DFT results

crystal & system & method & remark & minimum Hf–O bond length [Å] & longest Hf–O bond length [Å] & distance from surface Hf to the bonded Cl atom of the adsorbate [Å] \\
\hline
OH-terminated m-HfO$_2$(001) (7.6 bridging OH nm⁻²) & surface Hf atom (bonded to 6 O, and to Cl of the adsorbate; 1.2 Å below the adsorbate-free surface's top heavy atom) beside the adsorbed product of the step O-H* + Si2Cl6 → O-Si(SiCl3)Cl2* + HCl (SiCl3 = trichlorosilyl), adsorption density 0.95 nm⁻² & r2SCAN+rVV10 & the product may have lower forms & 1.99 & 2.25 & 2.92 \\